Simulation summary

According to HSE06, Si(i) in InAl3As4 (#215) (alloy with an ordered atomic arrangement) (remark: a lower state may be missing; the guest may have taken a host atom's site; a further charge may be stable; this method missed its lab check) has a highest stable charge state of 4 e. According to r2SCAN with HSE06 band edges, Ta(i) in Si2CN4 (#41) (remark: a lower state may be missing; a charge may not be stable; a further charge may be stable; the carriers may be the host's own) has a highest stable charge state of 4 e. According to r2SCAN with HSE06 band edges, Pd(Y) in YAl3N4 (#8) (alloy with an ordered atomic arrangement) (remark: a charge may not be stable; the carriers may be the host's own) has a highest stable charge state of 3 e. According to DD-RSH-CAM, Ag(Ga) in Ga3AlP4 (#215) (alloy with an ordered atomic arrangement) has a highest stable charge state of 1 e and a lowest stable net charge of -2 e. According to DD-RSH-CAM, Ni(i) in cubic Sc2O3 (#206) (remark: a lower state may be missing; a further charge may be stable; a charge may not be stable; the carriers may be the host's own; this method missed its lab check) has a highest stable charge state of 4 e. At the DD-RSH-CAM level, Cu(Mg) in MgZn7Se8 (#216) (alloy with an ordered atomic arrangement) (remark: a further charge may be stable; this method missed its lab check) shows a highest stable charge state of 0.00 e and a lowest stable net charge of -1 e. At the DD-RSH-CAM level, Bi on Se's site in As2Se3 (C2/m) (on the 4i site with 3 As neighbours at a mean 2.58 Å) (remark: a charge may not be stable; this method missed its lab check) shows a highest stable charge state of 3 e. According to DD-RSH-CAM, Ga(La) in rhombohedral LaAlO3 (remark: the carriers may be the host's own; a charge may not be stable) has a highest stable charge state of 2 e. According to DD-RSH-CAM, W(Ge) in Ge4Se3S (#2) (ordered alloy, Wyckoff position 2i with 1 S and 2 Se neighbors at an average distance of 2.53 Å) has a highest stable charge state of 1 e. According to HSE06, Mg(i) in Ga7AlAs8 (#216) (alloy with an ordered atomic arrangement) (remark: a further charge may be stable; a lower state may be missing; this method missed its lab check) has a highest stable charge state of 2 e and a lowest stable net charge of 0.00 e. At the HSE06 level, Te(Se) in cristobalite-like GeSe2 (#122) shows a highest stable charge state of 1 e. At the DD-RSH-CAM level, F(Se) in rock-salt PbSe (remark: a further charge may be stable; this method missed its lab check) shows a highest stable charge state of 1 e and a lowest stable net charge of 0.00 e. According to r2SCAN with HSE06 band edges, Ce(Zr) in HfZrO4 (#2) (alloy with an ordered atomic arrangement) (remark: a further charge may be stable; not checked against measurements) has a highest stable charge state of 0.00 e and a lowest stable net charge of -1 e. At the dielectric-dependent range-separated hybrid r2SCAN level, a freestanding β-phase ZrNCl monolayer with one N atom replaced by P (remark: a further charge may be stable) shows a most positive stable charge state of 2 e and a lower end of the range of stable charges of 0.00 e. At the DD-RSH-CAM level, Ir(Cd) in zinc-blende CdTe (remark: a charge may not be stable; a further charge may be stable) shows a highest stable charge state of 2 e. According to DD-RSH-CAM, Pt on Ga's site in zinc-blende GaP (F-43m) has a highest stable charge state of 1 e. At the DD-RSH-CAM level, Cr(i) in tausonite (SrTiO3) (remark: a lower state may be missing; a further charge may be stable; this method missed its lab check) shows a highest stable charge state of 5 e and a lowest stable net charge of 0.00 e. At the DD-RSH-CAM level, Zr(Ba) in rhombohedral BaTiO3 (#160) (remark: a further charge may be stable) shows a highest stable charge state of 2 e and a lowest stable net charge of 0.00 e. According to HSE06, Li(Bi) in paraguanajuatite (Bi2Se3) (remark: a charge may not be stable; a further charge may be stable; this method missed its lab check) has a highest stable charge state of 2 e and a lowest stable net charge of -2 e. According to HSE06, C on In's site in InAl3P4 (P-43m) (an ordered alloy) (remark: this method missed its lab check) has a highest stable charge state of 1 e and a lowest stable net charge of -1 e. According to HSE06, La(Mg) in MgZn3Se4 (#215) (alloy with an ordered atomic arrangement) (remark: this method missed its lab check) has a highest stable charge state of 1 e and a lowest stable net charge of 0.00 e. According to r2SCAN with HSE06 band edges, Nb(Ta) in LiNbO3-type LiTaO3 (remark: the carriers may be the host's own; a charge may not be stable; a further charge may be stable) has a highest stable charge state of 3 e. According to r2SCAN with HSE06 band edges, Sc(B) in cubic BAs (#216) (remark: a charge may not be stable) has a highest stable charge state of 2 e. According to r2SCAN+rVV10 with HSE06 band edges, Br(S) in 1T-HfS2 (#164) (remark: a further charge may be stable; this method missed its lab check) has a highest stable charge state of 1 e and a lowest stable net charge of 0.00 e. According to r2SCAN with HSE06 band edges, Re(Ga) in CuAu-ordered GaAlAs2 (alloy with an ordered atomic arrangement) (remark: a charge may not be stable) has a highest stable charge state of 2 e and a lowest stable net charge of -1 e. At the HSE06 level, a vanadium-on-Si substitution in hafnon (HfSiO4) (remark: this method missed its lab check) shows a highest stable charge state of 1 e and a lowest stable net charge of -2 e. According to DD-RSH-CAM, C on Mg's site in MgZnSe2 (P-4m2) (an ordered alloy) (remark: a further charge may be stable) has a highest stable charge state of 2 e and a lowest stable net charge of -2 e. According to DD-RSH-CAM, I(S) in Ge4SeS3 (#2) (ordered-alloy cell, site 2i, Ge coordination number 3, mean interatomic distance to these Ge atoms 2.43 Å) (remark: a further charge may be stable; this method missed its lab check) has a highest stable charge state of 1 e and a lowest stable net charge of 0.00 e. At the r2SCAN+rVV10 with HSE06 band edges level, O(i) in 2H-MoTe2 (remark: a lower state may be missing; a charge may not be stable; a further charge may be stable) shows a highest stable charge state of 0.00 e and a lowest stable net charge of -1 e. According to HSE06, Se(O) in rhombohedral YOF (remark: a further charge may be stable) has a highest stable charge state of 6 e. According to HSE06, Ru(i) in rhombohedral Bi2Te3 (#166) (remark: a lower state may be missing; this method missed its lab check) has a highest stable charge state of 2 e. According to HSE06, Be on Sb's site in orthorhombic Sb2Se3 (Pnma) (on the 4c site with 6 Se neighbours at a mean 2.95 Å) (remark: not checked against measurements) has a highest stable charge state of 1 e and a lowest stable net charge of -1 e.